Computed values

r²SCANh predicts that O16Po4SnTi3 (space group C2, No. 5) has an enthalpy of formation of -1.98 eV per atom.

LAK gives K3LiMgP14 (space group P1, No. 1) an enthalpy of formation of -0.42 eV per atom.

HSE gives MnSnN2 (space group Pna21) an enthalpy of formation of -0.11 eV per atom.

r²SCAN gives GeSiO4 (space group P2/c) an enthalpy of formation of -2.30 eV per atom.

r²SCAN+U gives delafossite CuO2Sm an enthalpy of formation of -2.58 eV per atom.

r²SCAN gives GdO2SeY (space group P3m1, No. 156) an enthalpy of formation of -3.38 eV per atom.

r²SCAN+rVV10 gives AlB4Y (space group Pbam, No. 55) an enthalpy of formation of -0.55 eV per atom.

r²SCAN+rVV10 predicts that AsGeInSe (space group R3m, No. 160) has an enthalpy of formation of -0.31 eV per atom.

r²SCAN predicts that AgCuHgGaS4 (space group I-4) has an enthalpy of formation of -0.40 eV per atom.

HSEsol predicts that CuO8Ta3 (space group P2_1/c, No. 14) has an enthalpy of formation of -2.66 eV per atom.

r²SCAN gives As2CaGaO2ScZn (space group R3m, No. 160) an enthalpy of formation of -1.77 eV per atom.

r²SCAN gives Na7BiMg2HgTeO12 (space group C2) an enthalpy of formation of -1.74 eV per atom.

r²SCAN+rVV10 gives Ta3W4Si14 (space group C222) (no spin) an enthalpy of formation of -0.35 eV per atom.

r²SCAN+rVV10 gives Ca2GePbTe4 (space group Pm, No. 6) an enthalpy of formation of -1.07 eV per atom.

r²SCANh predicts that Ge3HfO9Rb2 (space group P6_3/m, No. 176) has an enthalpy of formation of -2.35 eV per atom.

r²SCAN+rVV10 predicts that TlDySe2 (space group R-3m) has an enthalpy of formation of -1.60 eV per atom.